Simulation summary

[r2SCAN] low-density non-crystalline InGaZnO4 (mass density 5.53 g/cm³), O atom (bonded to 1 In and 2 Ga; 3.01 Å from the defect) at an O vacancy (charge +2; the missing O was bonded to 1 In, 1 Ga and 1 Zn; nearest metals Ga at 2.0 Å, Zn at 2.1 Å, In at 2.3 Å, Ga at 2.6 Å and Ga at 3.3 Å) (remark: such values missed their lab check; a learned potential made the glass; includes a lasting rearrangement of the glass): quadrupole coupling C_Q of ¹⁷O = 6.10 MHz, field-gradient asymmetry η = 0.23